DFT results

formula & symmetry & case & functional & remark & result \\
\hline
H_fcc/Ru(0001) at θ_H = 1 & - & O atom (in a molecule with no bond to the surface; bonded to C) of intact adsorbed benzaldehyde, θ = 0.99 nm⁻² & r²SCAN ΔSCF on r²SCAN+rVV10 geometries & not checked against measurements; a charge-transfer final state, so the main line may lie higher & core-level O 1s binding-energy shift (relative to O bonded to C in gaseous benzaldehyde, after adding the adsorbate-free surface's work function) -1.80 eV; final-state (screening) part of the O 1s shift (relative to O bonded to C in gaseous benzaldehyde, after adding the adsorbate-free surface's work function) -2.15 eV \\
amorphous gallium zinc oxide with an atomic Ga:Zn ratio of 1:1 & - & O atom (bonded to 2 Ga and 1 Zn; 3.21 Å from the defect) at interstitial H (charge -1; as H on metal; nearest metals Zn at 1.6 Å, Zn at 1.8 Å, Ga at 2.8 Å, Zn at 2.9 Å and Zn at 2.9 Å) & LAK on r²SCAN geometries & such values missed their lab check; a learned potential made the glass; usually not the lowest form at this charge & quadrupole coupling C_Q of ¹⁷O 4.30 MHz \\
polar orthorhombic (Pca21) HfO2 with Ca on 6.25% of the cation sites and Ta on 12.5% of the cation sites & - & stress-free, one quasi-random Hf26Ta4Ca2O64 cell & r²SCAN+rVV10 & - & volume per cation site 33.17 Å³; mean polar displacement of the anions from their fluorite sites 0.282 Å \\
trigonal V2N & P-31m & vacancy-mediated Cd diffusion, on the V sublattice, in a pair with one V vacancy & optB86b-vdW on r²SCAN geometries & the same calculation in r2SCAN missed its lab check & activation energy of diffusion at a fixed vacancy concentration 2.25 eV \\
sodium and indium co-doped ZnO, rocksalt phase, at 8.33% and 8.33% of the cation sites, respectively & - & zero external stress, random alloy modelled by one Zn40Na4In4O48 SQS & r²SCAN+rVV10 & - & effective coordination number of Zn 5.8; mean bond length of Zn 2.133 Å; effective coordination number of In 6.0; mean bond length of In 2.161 Å; effective coordination number of Na 5.9; mean bond length of Na 2.276 Å \\
aqueous conversion of [Hf(C2H3O2)2(H2O)4]²⁺ (dodecahedral, singlet, ligand bound by 4 carboxyl O) to [Hf(C2H3O2)2(H2O)6]²⁺ (dodecahedral, singlet, ligand bound by 2 carboxyl O) & - & balanced by liquid water; ligand, in any protonation state: acetate & PBE0-D3(BJ)/SMD//B3LYP-D4 with no outer waters & not checked against measurements & standard Gibbs energy change at 25 °C 26.1 kJ/mol \\
amorphous In-Ga-Zn oxide (In:Ga:Zn = 1:3:6) & - & O atom (bonded to 2 Ga and 1 Zn; 3.56 Å from the defect) at an O vacancy (charge +2; the missing O was bonded to 1 Ga and 3 Zn; nearest metals Ga at 2.0 Å, Zn at 2.1 Å, Zn at 2.7 Å, Zn at 2.8 Å and Ga at 3.4 Å) & r²SCAN & not checked against measurements; a learned potential made the glass; without the cell's charged background, about 0.2 eV higher per unit of positive charge; with the core hole its sign may differ & initial-state O 1s binding-energy shift (relative to its element's mean in the defect-free film) -0.09 eV; initial-state O 1s binding-energy shift (relative to the same atom without the defect) -0.08 eV \\
amorphous indium gallium zinc oxide with an atomic ratio of In:Ga:Zn = 2:1:3 & - & Zn atom (bonded to 3 O; 3.27 Å from the defect) at interstitial H (charge +1; as a hydroxyl; nearest metals Ga at 2.4 Å, Zn at 2.6 Å, Zn at 2.7 Å, In at 2.7 Å and Ga at 3.0 Å) & LAK on r²SCAN geometries & such values missed their lab check; a learned potential made the glass; the sign means little, as η is near 1 & quadrupole coupling C_Q of ⁶⁷Zn 47.5 MHz \\